crystal	system	theory	remark	molecular adsorption energy (negative if bound) [eV]
amorphous HfO2 with 6.7 OH per nm², carrying the product of O-H* + CoCp2 → O-Co(C5H5)* + CpH	H2 adsorbed, 1.19 nm² cell	rev-vdW-DF2//r2SCAN+rVV10	not checked against measurements; one patch of a glass that a learned potential made; the precursor's own reaction is doubtful; the reference surface relaxed to a lower form	-0.07